r2SCAN gives a (0001)-oriented hcp indium surface (t_film = 13.2 Å) a density of states within about 0.2 eV of the Fermi level of 0.477 states/eV per atom.
LDA predicts that a (0001)-oriented hcp cobalt surface (P6₃/mmc) (t_film = 18.1 Å) has a density of states within about 0.2 eV of the Fermi level of 0.939 states/eV per atom, a spin polarisation near the Fermi level of -62.88 % and a largest spin moment on one atom of 1.668 μB.
LDA (VWN) gives Hf₃C₂N (I4/mmm) a density of states within about 0.2 eV of the Fermi level of 0.202 states/eV per atom.
r2SCAN+SOC predicts that a (112̄0)-oriented TaPbS₂ surface (P6₃/mmc) (t_film = 5.1 Å) (remark: doubtful) has a density of states within about 0.2 eV of the Fermi level of 0.286 states/eV per atom.